{"compound": "Hf2TaNi", "space_group": "P4/mmm, no. 123", "system": "(110)-oriented surface, 13.2 Å slab", "method": "LDA", "remark": "doubtful: it includes the strain energy of another functional's geometry", "surface energy per unit area [J/m²]": 2.37}
{"compound": "CuCd2GaS4", "space_group": "Cm, no. 8", "system": "(010)-oriented surface, 5.8 Å slab", "method": "LDA", "remark": "doubtful: it includes the strain energy of another functional's geometry", "surface energy per unit area [J/m²]": 0.52}